Calculated properties

Formula; Symmetry; Case; Functional; Remark; a_iso(¹¹B) [MHz]; ¹¹B anisotropic hyperfine constant b (A∥ = a + 2b) [MHz]
boron nitride; F-43m, #216; complex of a vacant N site and a C atom occupying a N lattice site, charge -1, spin 1/2, about Cs symmetry, nucleus: B with 3 N at 1.53 to 1.64 Å, 2.62 Å from the atom with the most spin, mean of 2 alike; r2SCAN on HSE06 geometries; in a test radical the isotropic part was over 25% off the all-electron value; 127; 13.0